Calculated properties

At the r²SCAN level, the (130) surface of Sr3Bi2O (strontium bismuth oxide) [Cmcm] shows an electron work function of 3.72 eV.

At the r²SCAN level, the (011) surface of Sc2Zr3Ge4 (scandium zirconium germanide) [Pnma] shows an electron work function of 4.04 eV.

At the PBEsol level, the (150) surface of Ti3GaC (titanium gallium carbide) [Cmcm] shows an electron work function of 3.79 eV.

At the r²SCAN level, face-centered cubic Pr(331) surface shows an electron work function of 2.93 eV. Experimentally, Pr (hexagonal, P63/mmc) has a work function of 2.7 eV (photoelectric).